DFT results

DFT (PBEsol) predicts that the (101) surface of ZrPd5Zn4 in P4/mmm (11.8 Å film) has a work function of 4.3 eV. HSE06 hybrid DFT gives a (001) slab of Au2SnBi (film thickness ca. 8 Å, Miller–Bravais indices {10-10} in the underlying hexagonal lattice) a work function of 4.4 eV. vdW-DF-C09 gives a (010)-oriented surface of monoclinic Y6AuSe5 in No. 12 (d_slab = 6.1 Å) a work function of 2.8 eV. DFT (PBEsol) predicts that a (110)-oriented surface of FeSi-type PdAl (d_slab = 13.7 Å) has a work function of 4.6 eV. DFT (PBEsol) predicts that a (101) slab of Sr3Co2O4Cl2 (t ≈ 8 Å, outermost Co atoms replaced with Mn) has a work function of 3.4 eV. HSE06 hybrid DFT predicts that a (110)-oriented surface of tetragonal Ta5WMo4 in No. 123 (d_slab = 9.0 Å) has a work function of 4.8 eV. optB88-vdW predicts that a (010)-oriented surface of orthorhombic IrPdSi2 in No. 26 (d_slab = 6.1 Å) has a work function of 4.4 eV. DFT (PBEsol) predicts that a (11-20)-oriented surface of trigonal Cr2SbTe6 in No. 162 (d_slab = 7.0 Å) (remark: not the ground state) has a work function of 5.1 eV. r²SCAN+rVV10 predicts that a (010)-oriented surface of monoclinic FeTi2Si2 in No. 12 (d_slab = 7.5 Å) has a work function of 4.5 eV. DFT-LDA gives a (100) slab of HfTi2Al2 (~7 Å thick, indexed on the ordered crystal's axes) a work function of 4.1 eV. DFT (PBEsol) predicts that a (0001) slab of MgFe6Ge4 (~13 Å thick, indexed on the ordered crystal's axes) has a work function of 4.8 eV. HSE06 hybrid DFT predicts that a (110)-oriented surface of cubic MnFeAl2 in No. 225 (d_slab = 8.2 Å) (remark: doubtful) has a work function of 4.6 eV. DFT (PBEsol) gives a (110)-oriented surface of monoclinic TaNbGe4 in No. 12 (d_slab = 9.4 Å) a work function of 4.8 eV. HSE06 hybrid DFT gives a (001)-oriented surface of tetragonal Sc4CSn2 in No. 139 (d_slab = 22.2 Å) a work function of 3.5 eV. DFT (PBEsol) predicts that a (100)-oriented surface of orthorhombic Pd5Zn2Si in No. 55 (d_slab = 5.4 Å) has a work function of 4.5 eV. r2SCAN meta-GGA predicts that a (10-10)-oriented surface of hexagonal Ca2Mg3Ag in No. 194 (d_slab = 5.3 Å) has a work function of 3.0 eV.